Simulation summary

[DFT-r2SCAN] CuScSnS3 (Cmcm): electron density of states mass = 2.5 m_e, effective density of conduction states at 300 K = 1e+20 per cm³, distance to the next conduction band = 0.32 eV, hole mass = 0.62 m_e, hole density of states mass = 0.64 m_e, effective density of valence states at 300 K = 1.3e+19 per cm³
[DFT-r2SCAN] BaAg2TiO4 (I222): electron density of states mass = 0.73 m_e, effective density of conduction states at 300 K = 1.6e+19 per cm³, distance to the next conduction band = 1.90 eV, hole mass = 1.1 m_e, hole density of states mass = 1.1 m_e, effective density of valence states at 300 K = 3e+19 per cm³
[r2SCAN+rVV10] ordered BCl2I (No. 6): electron density of states mass = 3.2 m_e, effective density of conduction states at 300 K = 1.4e+20 per cm³, distance to the next conduction band = 0.48 eV, hole mass = 2.7 m_e, hole density of states mass = 7.9 m_e, effective density of valence states at 300 K = 5.5e+20 per cm³
[DFT-r2SCAN] Hf-Zr-Ni-Bi compound HfZr2Ni4Bi4 (No. 121): electron density of states mass = 0.39 m_e, effective density of conduction states at 300 K = 6.2e+18 per cm³, distance to the next conduction band = 0.09 eV, hole mass = 0.72 m_e, hole density of states mass = 2.1 m_e, effective density of valence states at 300 K = 7.4e+19 per cm³
[DFT-r2SCAN] Al2SrGeO6 (No. 15): electron density of states mass = 0.45 m_e, effective density of conduction states at 300 K = 7.5e+18 per cm³, distance to the next conduction band = 2.42 eV, hole mass = 2.4 m_e, hole density of states mass = 2.3 m_e, effective density of valence states at 300 K = 8.8e+19 per cm³
[r2SCAN+U] copper manganese palladium oxide (CuMnPdO4) (No. 74): electron density of states mass = 0.76 m_e, effective density of conduction states at 300 K = 1.7e+19 per cm³, distance to the next conduction band of its spin = 0.42 eV, hole mass = 3.0 m_e, hole density of states mass = 4.5 m_e, effective density of valence states at 300 K = 2.4e+20 per cm³
[DFT-r2SCAN] TiYO3F (No. 12): electron density of states mass = 9.4 m_e, effective density of conduction states at 300 K = 7.2e+20 per cm³, distance to the next conduction band = 0.21 eV, hole mass = 3.9 m_e, hole density of states mass = 12 m_e, effective density of valence states at 300 K = 1.1e+21 per cm³
[DFT-r2SCAN] Mo2Cs3O8H (No. 12): electron density of states mass = 4.3 m_e, effective density of conduction states at 300 K = 2.3e+20 per cm³, distance to the next conduction band = 0.27 eV, hole mass = 11 m_e, hole density of states mass = 11 m_e, effective density of valence states at 300 K = 9.2e+20 per cm³
[DFT-r2SCAN] CuLa2LiO2S2 (No. 115): electron density of states mass = 1.2 m_e, effective density of conduction states at 300 K = 3.3e+19 per cm³, distance to the next conduction band = 0.16 eV, hole mass = 1.3 m_e, hole density of states mass = 2.8 m_e, effective density of valence states at 300 K = 1.2e+20 per cm³
[r2SCAN+rVV10] lead palladium chloride (Pb2PdCl6) (No. 14): electron density of states mass = 9.5 m_e, effective density of conduction states at 300 K = 7.3e+20 per cm³, distance to the next conduction band = 0.00 eV, hole mass = 4.7 m_e, hole density of states mass = 7.1 m_e, effective density of valence states at 300 K = 4.8e+20 per cm³
[r2SCAN+U] MnCoAsO6 (No. 15): electron density of states mass = 11 m_e, effective density of conduction states at 300 K = 8.7e+20 per cm³, distance to the next conduction band of its spin = 0.05 eV, hole mass = 4.9 m_e, hole density of states mass = 4.9 m_e, effective density of valence states at 300 K = 2.7e+20 per cm³
[DFT-r2SCAN] CaGd4O7 (P-1): electron density of states mass = 0.81 m_e, effective density of conduction states at 300 K = 1.8e+19 per cm³, distance to the next conduction band of its spin = 0.12 eV, distance to the conduction bottom of the other spin = 0.04 eV, hole mass = 12 m_e, hole density of states mass = 4.7 m_e
[DFT-r2SCAN] RbNaO (P4/nmm): electron density of states mass = 0.35 m_e, effective density of conduction states at 300 K = 5.1e+18 per cm³, distance to the next conduction band = 0.63 eV, hole mass = 4.1 m_e, hole density of states mass = 6.4 m_e, effective density of valence states at 300 K = 4e+20 per cm³
[DFT-r2SCAN] BaC2O4 (No. 2): electron density of states mass = 5.7 m_e, effective density of conduction states at 300 K = 3.4e+20 per cm³, distance to the next conduction band = 0.22 eV, hole mass = 2.6 m_e, hole density of states mass = 4.4 m_e, effective density of valence states at 300 K = 2.3e+20 per cm³
[DFT-r2SCAN] Ca6N2Se3 (No. 167): electron density of states mass = 0.31 m_e, effective density of conduction states at 300 K = 4.3e+18 per cm³, distance to the next conduction band = 0.21 eV, hole mass = 0.86 m_e, hole density of states mass = 1.1 m_e, effective density of valence states at 300 K = 2.7e+19 per cm³
[DFT-r2SCAN] strontium calcium silver fluoride (SrCaAg2F6) (No. 14): electron density of states mass = 0.55 m_e, effective density of conduction states at 300 K = 1e+19 per cm³, distance to the next conduction band = 1.70 eV, hole mass = 7.6 m_e, hole density of states mass = 13 m_e, effective density of valence states at 300 K = 1.1e+21 per cm³
[r2SCAN+rVV10] C16H40As2N2Se6 (P-1): electron density of states mass = 4.4 m_e, effective density of conduction states at 300 K = 2.3e+20 per cm³, distance to the next conduction band = 0.11 eV, hole mass = 42 m_e, hole density of states mass = 12 m_e, effective density of valence states at 300 K = 1e+21 per cm³
[r2SCAN+rVV10] cerium platinum antimonide (CePtSb) (No. 216): electron density of states mass = 0.10 m_e, effective density of conduction states at 300 K = 8.5e+17 per cm³, distance to the next conduction band of its spin = 0.54 eV, distance to the conduction bottom of the other spin = 0.12 eV, hole mass = 2.7 m_e, hole density of states mass = 9.2 m_e
[DFT-r2SCAN] MnCe2O2S2 (No. 12): electron density of states mass = 1.5 m_e, effective density of conduction states at 300 K = 4.5e+19 per cm³, distance to the next conduction band of its spin = 0.21 eV, hole mass = 36 m_e, hole density of states mass = 16 m_e, effective density of valence states at 300 K = 1.6e+21 per cm³
[r2SCAN+rVV10] rubidium magnesium uranium sulfide (Rb3Mg2US6) (No. 12): electron density of states mass = 5.6 m_e, effective density of conduction states at 300 K = 3.3e+20 per cm³, distance to the next conduction band of its spin = 0.01 eV, distance to the conduction bottom of the other spin = 0.37 eV, hole density of states mass = 24 m_e, effective density of valence states at 300 K = 2.9e+21 per cm³
[DFT-r2SCAN] CdK3B5O10 (No. 14): electron density of states mass = 0.60 m_e, effective density of conduction states at 300 K = 1.2e+19 per cm³, distance to the next conduction band = 0.15 eV, hole mass = 13 m_e, hole density of states mass = 9.6 m_e, effective density of valence states at 300 K = 7.4e+20 per cm³
[r2SCAN+rVV10] hexagonal ZnIn2S4 (P-3m1): electron density of states mass = 0.24 m_e, effective density of conduction states at 300 K = 2.9e+18 per cm³, distance to the next conduction band = 0.56 eV, hole mass = 2.9 m_e, hole density of states mass = 7.2 m_e, effective density of valence states at 300 K = 4.9e+20 per cm³
[r2SCAN+rVV10] C6H5OF (No. 4): electron density of states mass = 4.3 m_e, effective density of conduction states at 300 K = 2.3e+20 per cm³, distance to the next conduction band = 0.07 eV, hole mass = 8.3 m_e, hole density of states mass = 11 m_e, effective density of valence states at 300 K = 9.6e+20 per cm³
[r2SCAN+rVV10] rubidium thallium calcium bromide (Rb3Tl3CaBr8) (No. 166): electron density of states mass = 0.63 m_e, effective density of conduction states at 300 K = 1.3e+19 per cm³, distance to the next conduction band = 0.32 eV, hole mass = 1.8 m_e, hole density of states mass = 4.7 m_e, effective density of valence states at 300 K = 2.5e+20 per cm³